Calculations on Hg in P6/mmm, no. 191 with GGA-PBE (remark: doubtful) yield a density of states within about 0.2 eV of the Fermi energy of 0.147 states/eV per atom.
With r²SCAN, we obtain for Ga3AlN3Sb in Pmm2 a density of states within about 0.2 eV of the Fermi energy of 0.163 states/eV per atom.
With r2SCAN+D3(BJ), we obtain for MgZn in Pm-3m, no. 221 (5 GPa) a density of states within about 0.2 eV of the Fermi energy of 0.281 states/eV per atom and a mean magnitude of the group velocity on the Fermi surface of 13.04 10⁵ m/s.
Calculations on Nb3CP2 in P-3m1, no. 164 with GGA-PBE yield a density of states within about 0.2 eV of the Fermi energy of 0.521 states/eV per atom.
With PW91, we obtain for PdIrGe in P63/mmc, no. 194 a density of states within about 0.2 eV of the Fermi energy of 0.584 states/eV per atom.
Calculations on HfMoTe4 in P-6m2 with rev-vdW-DF2 yield a density of states within about 0.2 eV of the Fermi energy of 0.302 states/eV per atom.
Calculations on Pd4InBi in P-6m2 (at 8 GPa) with rSCAN yield a density of states within about 0.2 eV of the Fermi energy of 0.454 states/eV per atom.
Calculations on CoPdNi2 in C2/m, no. 12 (+1% [100] uniaxial strain) with GGA-PBEsol yield a density of states within about 0.2 eV of the Fermi energy of 1.187 states/eV per atom, a mean magnitude of the group velocity on the Fermi surface of 2.677 10⁵ m/s, a spin polarization near the Fermi level of -74.27 %, a largest atomic spin magnetic moment of 1.824 Bohr magnetons, an energy relative to the unstrained structure of 1.034 meV/atom and a uniaxial stress (+ tensile, − compressive) of 2.954 GPa.